DFT results

crystal	symmetry	functional	result
tetragonal SnVZr	I4/mmm	PET-MAD-S 1.6 (machine-learned potential)	compression modulus 117 GPa
orthorhombic MoW2TaP4	Pmm2	optB88-vdW	near-Fermi-level density of states (DOS, window half-width ≈ 0.2 eV) 0.471 states/eV per atom